Computed values

amorphous S45Ge40Ga15 | HSE06 (remark: a learned potential made the glass) | computed gap without tail states 2.03 eV
amorphous SiOxNy (N/(N+O) = 0.2) | r²SCAN with HSE06's shift (remark: a learned potential made the glass) | computed Tauc gap 5.81 eV | refractive index at 633 nm 1.591
amorphous ZnO-GeO2-WO3-Al2O3 (25.6 mol% GeO2, 20.5 mol% WO3 and 2.6 mol% Al2O3, balance ZnO) | r²SCAN+rVV10 (remark: a learned potential made the glass) | density 5.364 g/cm³ | Young's modulus 65.9 GPa | mean coordination of the cations 4.51 | mean bond length 1.899 Å | formation energy -1.90 eV/atom
amorphous Sb0.4Se0.6 | r²SCAN+rVV10 (remark: a learned potential made the glass) | density 5.209 g/cm³ | Young's modulus 18.2 GPa | mean coordination 2.54 | formation energy -0.195 eV/atom
amorphous Si0.2Sb0.5Te0.3 | r²SCAN+rVV10 (remark: a learned potential made the glass) | density 5.452 g/cm³ | Young's modulus 30.2 GPa | mean coordination 3.00 | mean bond length 2.748 Å | formation energy 0.0919 eV/atom
amorphous Ge29As5Te40Se26 | r²SCAN+rVV10 (remark: a learned potential made the glass) | density 4.923 g/cm³ | Young's modulus 18.3 GPa | mean coordination 2.67 | mean bond length 2.548 Å | formation energy -0.0350 eV/atom
amorphous SnO2-GeO2-WO3-SiO2 (25 mol% GeO2, 20 mol% WO3 and 5 mol% SiO2, balance SnO2) | r²SCAN with HSE06's shift (remark: a learned potential made the glass) | computed Tauc gap 3.55 eV | refractive index at 633 nm 1.921
amorphous SiO2-Y2O3-Al2O3 (18.7 mol% Y2O3 and 14.7 mol% Al2O3, balance SiO2) | r²SCAN+rVV10 (remark: a learned potential made the glass) | density 3.415 g/cm³ | Young's modulus 96.9 GPa | mean coordination of the cations 4.77 | mean bond length 1.917 Å | formation energy -3.28 eV/atom
amorphous Si0.25Te0.5Se0.25 | r2SCAN (remark: a learned potential made the glass) | static dielectric constant 13.8
amorphous Ta50Bi30Ba20 oxide | r²SCAN+rVV10 (remark: a learned potential made the glass) | density 7.572 g/cm³ | Young's modulus 56.9 GPa | mean coordination of the cations 6.04 | mean bond length 2.280 Å | formation energy -2.70 eV/atom
amorphous Sb60Te17S16Si7 | r²SCAN+rVV10 (remark: a learned potential made the glass) | density 5.304 g/cm³ | Young's modulus 25.6 GPa | mean coordination 2.83 | mean bond length 2.744 Å | formation energy -0.0494 eV/atom
amorphous Se65As27Si8 | r2SCAN (remark: a learned potential made the glass) | static dielectric constant 8.89